First-principles data

## ordered Ba$_{0.5}$Sr$_{1.5}$Zn (space group P4mm, no. 99), lanthanum on the strontium site (13-fold site), site fraction 1/12
HSE results
remark: doubtful
substitution energy E$_{sub}$: -0.02 eV

## CsLa$_2$O$_4$Rb (space group P$\bar{6}$m2, no. 187), (11$\bar{2}$0) surface plane, slab thickness = 5.6 Å
HSE results
⟨d$_{NN}$⟩: 2.414 Å
slab thickness d between the centres of the outermost atoms: 5.369 Å
shortest nearest-neighbor distance: 2.263 Å

## Cu$_2$Mn$_4$Ni$_5$Pd (space group I4mm, no. 107)
GGA-PBEsol results
heat of formation: 0.01 eV atom⁻¹

## Au$_6$Ba$_2$MgSi (space group R$\bar{3}$m, no. 166), (11$\bar{2}$0) surface plane, slab thickness = 13.5 Å
HSE results
remark: doubtful: it includes the strain energy of another functional's geometry
specific surface energy: 0.61 J m-2